DFT results

According to r2SCAN, CaV₂Ir₂ (space group No. 139) has a shortest V–Ir bond length of 2.46 Å and a shortest Ca–Ir bond length of 3.26 Å.

According to r2SCAN, Sc₁₀Ga₃Ge₃ (space group No. 189) has a shortest Sc–Ge bond length of 2.75 Å and a shortest Sc–Ga bond length of 2.76 Å.

At the r2SCAN level, Cu₃SnSe₃S (space group No. 8) shows a shortest Cu–S bond length of 2.26 Å, a shortest Cu–Se bond length of 2.40 Å and a shortest Sn–S bond length of 2.47 Å.

At the r2SCAN level, Y₅Zn₄Ga (space group No. 123) shows a shortest Y–Zn bond length of 3.07 Å and a shortest Y–Ga bond length of 3.10 Å.

According to r2SCAN, Ni4Cu4Zn (space group I4/mmm) has a nearest-neighbour Ni–Ni distance of 2.41 Å, a shortest Ni–Cu bond length of 2.47 Å and a shortest Cu–Zn bond length of 2.53 Å.

At the r2SCAN+U level, Na₂MgMn₂O₆ (space group No. 148) shows a shortest Mn–O bond length of 1.91 Å, a shortest Mg–O bond length of 2.04 Å and a shortest Na–O bond length of 2.37 Å.

According to r2SCAN+rVV10, C₁₂H₃₂S₂Si₄ (space group No. 2) has a shortest C–H bond length of 1.09 Å, a shortest C–S bond length of 1.81 Å and a shortest Si–C bond length of 1.88 Å.

According to r2SCAN, Hf₂NbB₆ (space group No. 191) has a nearest-neighbour B–B distance of 1.80 Å, a shortest Nb–B bond length of 2.48 Å and a shortest Hf–B bond length of 2.49 Å.

According to r2SCAN, Na₃NbS₄ (space group No. 43) has a shortest Nb–S bond length of 2.27 Å and a shortest Na–S bond length of 2.81 Å.

According to r2SCAN+rVV10, BaCu₂Te₂ (space group No. 70) has a nearest-neighbour Cu–Cu distance of 2.54 Å, a shortest Cu–Te bond length of 2.65 Å and a shortest Ba–Te bond length of 3.42 Å.

At the r2SCAN+rVV10 level, CsAu₂PSe₄ (space group No. 23) shows a shortest P–Se bond length of 2.24 Å, a shortest Au–Se bond length of 2.43 Å and a shortest Cs–Se bond length of 3.67 Å.

According to r2SCAN, La2RhGa3 (space group Cm) has a shortest Rh–Ga bond length of 2.52 Å, a nearest-neighbour Ga–Ga distance of 2.57 Å, a shortest La–Rh bond length of 3.11 Å and a shortest La–Ga bond length of 3.16 Å.